Computed values

When RbInAsH [P6_3mc, hexagonal] is calculated with MS0 (remark: doubtful: it includes the strain energy of another functional's geometry), the formation enthalpy is -0.40 eV per atom. When MnCrB2 [P2/c, monoclinic] ((2,2) superlattice) is calculated with GGA-PBEsol, the volume is 8.0 Å³ per atom. We ran r²SCAN on YZnAsO [P4/nmm, tetragonal] and found that its formation enthalpy is -2.07 eV per atom. We ran DFT-LDA on Mo2NiPt [Pmm2, orthorhombic] ((1,1) superlattice) (remark: doubtful: it includes the strain energy of another functional's geometry) and found that its formation enthalpy is -0.18 eV per atom. We ran MACE-MPA-0 (machine-learned potential) on SrMgCoGa2 [P4/mmm] and found that its volume is 21.3 Å³ per atom. We ran PBEsol+DMFT on cubic perovskite CaNbO3 [Pm-3m, cubic] and found that its largest persistent d-electron local moment in the paramagnet is 0.181 Bohr magnetons, its largest unscreened (instantaneous) d-shell local moment is 1.489 Bohr magnetons and its quasiparticle mass renormalisation is 1.205. When a sheet of GeP (two layers, parallel, P over a deeper P) is calculated with rVV10, the theoretical Eg^dir is 0.932 eV. When Ta2NiRh [Pmm2, orthorhombic] ((3,3) superlattice) is calculated with HSE, the volume is 14.9 Å³ per atom.